Calculated properties

An isolated 1.09 nm thick (112) slab of NbP in I4_1md, #109 (asymmetric slab of 10 atomic layers, ordered H adlayer (3.4 atoms/nm²) on the Nb-terminated top surface) was studied in r2SCAN meta-GGA (remark: this method missed its lab check on elements' work functions; magnetic here, unlike the bulk, perhaps spuriously), where its electron work function W, mean of the top and bottom sides equals 4.22 eV.
Within HSE06 hybrid DFT, a Sc dopant on a Hf site paired with a H interstitial defect (Sc_Hf–H_i) in monoclinic HfO2 in P2_1/c, #14 (charge -1, spin 1/2, about C1 symmetry, nucleus: H with 1 O at 0.99 Å, 1 Hf at 2.35 Å and 1 Sc at 2.38 Å, part of the defect, 2.35 Å from the atom with the most spin) (remark: this charge is never the stable one) is found to have an isotropic component of the ¹H hyperfine tensor of -12.0 MHz, a ¹H dipolar hyperfine coupling T (A∥ = a_iso + 2T) of 11.7 MHz, a net spin within the atom's Voronoi cell of 0.176 electrons, a site-projected net spin of s character (PAW sphere) of -0.002 electrons and a p-projected spin magnetization within the atom's PAW sphere of 0.010 electrons.
the reaction Ni(EtCp)2* → Ni(EtCp)* + (EtCp)* on Al-terminated Ni2Al3(10-11) was studied in harmonic transition-state theory on rev-vdW-DF2 (remark: this method missed its lab check on barriers; DFT didn't follow the whole path; the saddle is mainly another motion than the bond's breaking), where its base-10 logarithm of the forward reaction rate constant in s⁻¹ at 200 °C equals 5.2, its base-10 logarithm of the forward reaction rate constant in s⁻¹ at 300 °C equals 6.6, its base-10 logarithm of the forward reaction rate constant in s⁻¹ at 400 °C equals 7.6, its log10 of the site-normalized backward rate constant in s⁻¹ at unit coverages, 300 °C equals -21.8 and its log10 of the fraction of gas-phase collisions with the surface that lead to reaction at 300 °C equals 0.0.
Within r2SCAN meta-GGA, a Ge dopant on an In site paired with a Si dopant on an In site (Ge_In–Si_In) in cubic In2O3 (charge +2, C1 symmetry, local vibrational mode: the 4th highest of 5 found about its light atoms, mainly a stretch of O-Si) is found to have a fraction of the mode's kinetic energy on an O atom 1.70 Å from the defect's Si (larger fraction of 2 such atoms) of 0.27, a mode kinetic energy fraction on O at 1.70 Å from the defect Si atom (lower value of 2 such neighbors) of 0.15, a fraction of the mode's kinetic energy on a nearby O atom (larger contribution of 2 such atoms) of 0.14, a kinetic energy distribution (KED) fraction for the Si atom in the defect of 0.13, a fractional contribution of a nearby oxygen atom to the kinetic energy of the mode (lesser of 2 such contributions) of 0.13 and a mode kinetic energy fraction on O at 1.69 Å from the defect's Si of 0.03.